DFT results

r2SCAN run on hexagonal La2O3 (P-3m1), vacancy of La next to a vacancy of O (remark: the host may rearrange around v_La–v_O(+1); the host may rearrange around v_La(-1)) finished: binding energy for V_La′ + V_O^{••} → (V_La–V_O)^{•} (positive if bound) = 1.16 eV
r2SCAN with HSE06 band edges run on Cu2MgS4Si (I-42m), P substituting for Si (P_Si) finished: trap level E_t − E_v (+/0) = 1.76 eV, trap depth E_c − E_t (+/0) = 1.22 eV, trap level E_t − E_v (0/-) = 1.88 eV, trap depth E_c − E_t (0/-) = 1.10 eV, trap level E_t − E_v (-/3-) = 2.63 eV, trap depth E_c − E_t (-/3-) = 0.34 eV
DD-RSH-CAM run on MgCd2ZnO4 (Imma), Al on Mg's site (remark: further charges may be stable) finished: trap level E_t − E_v (+/0) = 2.90 eV, trap depth E_c − E_t (+/0) = 0.00 eV
r2SCAN run on MgHf2Zn3 (P4/mmm), (100) surface, ending in half a plane of Zn over MgHf2 finished: work function φ = 4.0 eV